{"compound": "1T-PtTe₂", "system": "under biaxial strain of -2.4% in the (0001) plane", "method": "r2SCAN", "density of states within about 0.2 eV of the Fermi level [states/eV per atom]": 0.318, "energy relative to the unstrained cell [meV/atom]": 13.60}
{"compound": "HfTa₂VC₃", "space_group": "R3m, no. 160", "method": "PBEsol", "density of states within about 0.2 eV of the Fermi level [states/eV per atom]": 0.620, "shear modulus (Hill average) [GPa]": 82.56, "Young's modulus (Hill average) [GPa]": 222.7, "elastic constant C11 [GPa]": 447.6, "elastic constant C12 [GPa]": 128.1, "elastic constant C13 [GPa]": 171.1}